orthorhombic YGe2NbO6 (space group Amm2) / DFT-PBEsol / theoretical VBM–CBM gap 2.9 eV
monoclinic Ga2V2O7 (space group C2/m) / r2SCAN+rVV10 / formation energy per atom -2.4 eV per atom
tetragonal Ag3Cu2(101) surface (space group P4/nmm), film thickness 11.2 Å / DFT-HSE06 / theoretical VBM–CBM gap 0.0 eV
Cs2AgBiI4Br2 (space group I4/mmm) / DFT-r2SCAN / average electron effective mass 0.24 m_e
orthorhombic FeCo2PtNi4 (space group Pmmm) / DFT-PBEsol / cell parameter a 3.534 Å / unit-cell edge length b 3.597 Å / length of lattice vector c 7.026 Å
tetragonal Ti2Al5 (space group I4/mmm) / DFT-r2SCAN / cell parameter a 2.830 Å / length of lattice vector c 28.29 Å
W5Mo (space group P4/mmm), V substituting for W (site 3 of 3), 1 in 20 / SevenNet-0 (machine-learned potential) / substitution energy -0.5 eV
orthorhombic ordered Al2Ge0.5Si0.5O5 (space group Amm2), neutral vacancy on the Al sublattice (site 1 of 2), periodic cell with 48 atoms / r2SCAN+D3(BJ) (remark: doubtful) / cell spin magnetic moment 3 μ_B
trigonal ordered PtSe1.8Te0.2 (space group P3m1), neutral Te interstitial, periodic cell with 45 atoms / DFT (LDA) / density of states within about 0.4 eV of the Fermi energy 0.293 states/eV per atom
cubic NbCoPb (space group F-43m) / DFT-PBEsol / compression modulus 160 GPa
orthorhombic Cu2SiS3 (space group Cmc2_1) / DFT-HSE06 / atomic volume 18 Å3/atom
ordered Mg2In2.5Ga0.5, slab cut parallel to the (001) plane, thickness ≈ 14 Å, indices referred to the ordered cell, Al substituted for the outermost In / DFT-r2SCAN / density of states within about 0.2 eV of the Fermi energy 0.364 states/eV per atom
IrCu3 (space group R-3m), (11-20) surface, 5.2 Å film / DFT-HSE06 / theoretical VBM–CBM gap 0.0 eV
orthorhombic CaPdNiAl5(100) surface (space group Imm2), film thickness 9.8 Å / DFT-r2SCAN / γ_surf 1.4 J m⁻²
hexagonal Lu2O2Se (space group P6_3/mmc) / DFT-PBEsol / lowest zone-center optical phonon frequency (negative if imaginary) 56.65 cm-1 / relative permittivity εr (electronic contribution, averaged over directions) 5.878 / directionally averaged long-wavelength refractive index 2.424
monoclinic Ca3Cu2Al7(100) surface (space group C2/m), film thickness 4.5 Å / DFT-r2SCAN / WF 3.7 eV